| compound | case | theory | mean Z* of Ni [e] | mean Z* of Zr [e] | mean Z* of O [e] |
|---|---|---|---|---|---|
| tetragonal (P42/nmc) ZrO2 with Ni on 6.25% of the cation sites and compensating vacancies on 3.12% of the O sites | stress-free, one quasi-random Zr30Ni2O62 cell | r2SCAN+rVV10 | 2.16 | 5.37 | -2.67 |